Sc2Au3Ag in P4mm, (110) surface, 5.0 Å film; HSE06; density of states within about 0.2 eV of the Fermi level: 0.525 states/eV per atom
Cs₂TaBr₆ in Fm3̄m, #225; SOGGA; density of states within about 0.2 eV of the Fermi level: 1.104 states/eV per atom
Mg₄Rh₃Cu in I4/mmm, #139, (100) face, 6.6 Å film; r2SCAN; density of states within about 0.2 eV of the Fermi level: 0.516 states/eV per atom
Sc₅PtAu₄ in P4/mmm, #123; MGGAC; density of states within about 0.2 eV of the Fermi level: 0.629 states/eV per atom
VIr5 in Cmmm, (100) surface, 5.7 Å film; r2SCAN; density of states within about 0.2 eV of the Fermi level: 1.172 states/eV per atom
Ta6Mo, (10-11) film, about 8 Å thick ({653} on the underlying cubic axes); PBEsol; density of states within about 0.2 eV of the Fermi level: 1.143 states/eV per atom
MgTaGe, (001)-cut slab, about 14 Å thick (on the ordered crystal's own axes); SOGGA; density of states within about 0.2 eV of the Fermi level: 0.570 states/eV per atom
MgAu₅Cu₄ in P4/mmm, #123, (110) face, 9.0 Å film; PBEsol (remark: doubtful); density of states within about 0.2 eV of the Fermi level: 0.267 states/eV per atom
LaRu₂Si₂N in I4/mmm, #139, (100) face, 10.2 Å film; LDA; density of states within about 0.2 eV of the Fermi level: 0.418 states/eV per atom
ScRh₂Si in I4/mmm, #139; HSE06; density of states within about 0.2 eV of the Fermi level: 0.204 states/eV per atom; mean Fermi velocity: 8.513 10⁵ m/s
Cu₆Zn₅Al in Cmmm, #65, (010) face, 12.6 Å film; HSE06; density of states within about 0.2 eV of the Fermi level: 0.246 states/eV per atom
TaPt in Pmma, #51; PBEsol; density of states within about 0.2 eV of the Fermi level: 0.775 states/eV per atom; mean Fermi velocity: 4.100 10⁵ m/s
BaMgPtGe₂ in I4̄m2, #119, (100) face, 6.6 Å film; r2SCAN+SOC; density of states within about 0.2 eV of the Fermi level: 0.548 states/eV per atom
Sc₃SeS₂ in Immm, #71; HSE12s; density of states within about 0.2 eV of the Fermi level: 0.445 states/eV per atom
Fe₇Ni₂, (0001)-cut slab, about 7 Å thick ({111} on the underlying cubic axes); PBEsol; density of states within about 0.2 eV of the Fermi level: 1.336 states/eV per atom; spin polarisation near the Fermi level: -52.00 %; largest spin moment on one atom: 2.790 μB
RuRh₈, (100)-cut slab, about 8 Å thick ({110} on the underlying cubic axes), with Ni for the outermost Rh; PBEsol (remark: doubtful); density of states within about 0.2 eV of the Fermi level: 1.600 states/eV per atom